{"formula": "gaseous ReCl4⁺", "case": "triplet, cation of: rhenium tetrachloride", "xc": "ωB97X-D3(BJ)", "centre-to-ligand Re–Cl distance [angstrom]": 2.158, "minimum Cl-Re-Cl angle [deg]": 109, "max. bond angle Cl-Re-Cl [deg]": 110}
{"formula": "product complex of the vapor-phase ligand redistribution ReCl₅ + Si₂H₆ → ReHCl₄ + SiH₃SiH₂Cl", "case": "triplet", "xc": "ωB97X-D3(BJ)", "interatomic distance R(Re-Cl) for the bond cleaved during the reaction [angstrom]": 4.44, "rhenium-chlorine bond order from Mayer analysis for the bond that the reaction breaks": 0.03, "interatomic distance R(Si-H) for the bond cleaved during the reaction [angstrom]": 3.14, "silicon-hydrogen bond order from Mayer analysis for the bond that the reaction breaks": 0.00, "rhenium–hydrogen distance for the bond that the reaction forms [angstrom]": 1.63, "MBO of the Re–H bond that forms in the reaction": 0.89}